Simulation summary

BaHgTl (#194); r²SCAN; cell volume per atom 33.3 Å³ per atom
sodium metaborate (NaBO2) (#14); r²SCAN; computed band gap 5.32 eV
ZrMnPd2 (#225); r²SCAN; bulk modulus K 144 GPa
KCrUO6 (#14); r²SCAN+U; ΔE_f -2.60 eV atom⁻¹